Computed values

Within transition-state theory on rev-vdW-DF2//r²SCAN+rVV10, tetrakis(dimethylamido)hafnium adsorbed on a full inhibitor layer of pyridine (bound by pyridine → C5H4N* + ½ H2; 4.2 per nm²), less one molecule per cell, on bare Pt(111) surface (1.67 nm² periodic slab, gas held at 10 Pa) (remark: not checked against measurements; with estimated vibrations) is found to have a base-10 logarithm of the equilibrium fractional coverage of the intact adsorbate at 250 °C, without reactions of -9.6.

Within transition-state theory on r²SCAN+rVV10, bis(ethylbenzene)molybdenum adsorbed on (101) face of α-cristobalite (SiO₂) bearing 4.9 silicon–hydrogen bonds per square nanometer (1.63 nm² periodic slab, gas held at 10 Pa) (remark: not checked against measurements) is found to have a base-10 logarithm of the equilibrium fractional coverage of the intact adsorbate at 250 °C, without reactions of -9.3.

H2 adsorbed on a full inhibitor layer of acetic acid (bound by AcOH + OH* → C2H3O2* + H2O; 4.1 per nm²) on amorphous MoO3 with 4.1 OH per nm² (a model of molybdenum's native oxide) (1.46 nm² cell, gas at 10 Pa) was studied in transition-state theory on r²SCAN+rVV10 (remark: this method missed its lab check on layers' densities and losses; one patch of a glass that a learned potential made; the reference surface relaxed to a lower form), where its base-10 logarithm of the equilibrium fractional coverage of the intact adsorbate at 250 °C, without reactions equals -7.7.

H2 adsorbed on Si(100)-(2×1), with one H on each dimer atom, carrying the product of Ru(PhEt)(Et-chd) → Ru(PhEt)* + Et-chd (1.18 nm² periodic slab, gas held at 10 Pa) was studied in transition-state theory on optB88-vdW//r²SCAN+rVV10 (remark: not checked against measurements; the precursor's own reaction is doubtful), where its base-10 logarithm of the equilibrium fractional coverage of the intact adsorbate at 250 °C, without reactions equals -7.1.

Within transition-state theory on rev-vdW-DF2//r²SCAN+rVV10, HfCl4 adsorbed on a full inhibitor layer of acetic acid (bound by AcOH → C2H3O2* + ½ H2; 5.2 per nm²), less one molecule per cell, on bare cubic TaN(100), distorted (1.54 nm² cell, gas at 10 Pa) (remark: not checked against measurements; its electronic state is in doubt; the ideal slab's distortion is peculiar to this cell; with estimated vibrations) is found to have a base-10 logarithm of the equilibrium fractional coverage of the intact adsorbate at 250 °C, without reactions of 0.0.

Bis(ethylcyclopentadienyl)ruthenium adsorbed on a full inhibitor layer of butanethiol (bound by BuSH → C4H9S* + ½ H2; 5.3 per nm²) on tungsten (110) surface with an ordered (2×1) oxygen adlayer in three-fold hollows at half-monolayer coverage (1.70 nm² periodic slab, gas held at 10 Pa) was studied in transition-state theory on optB88-vdW//r²SCAN+rVV10 (remark: not checked against measurements; with estimated vibrations), where its base-10 logarithm of the equilibrium fractional coverage of the intact adsorbate at 250 °C, without reactions equals -7.3.

Tricarbonyl(cycloheptatriene)molybdenum adsorbed on monoclinic ZrO₂(1̄11), hydroxylated (4.5 bridging OH per nm²) (1.33 nm² periodic slab, gas held at 10 Pa) was studied in transition-state theory on HSE06-D3(BJ)//r²SCAN+rVV10 (remark: not checked against measurements; a lower, reacted state exists; includes a rearrangement of the surface), where its base-10 logarithm of the equilibrium fractional coverage of the intact adsorbate at 250 °C, without reactions equals -3.8.

Tris(tert-butoxy)(hydroxy)silane adsorbed on a full inhibitor layer of butanethiol (bound by BuSH → C4H9S* + ½ H2; 5.7 per nm²), less one molecule per cell, on bare Ru(0001) surface (1.57 nm² periodic slab, gas held at 10 Pa) was studied in transition-state theory on r²SCAN+rVV10 (remark: not checked against measurements; with estimated vibrations), where its base-10 logarithm of the equilibrium fractional coverage of the intact adsorbate at 250 °C, without reactions equals -9.6.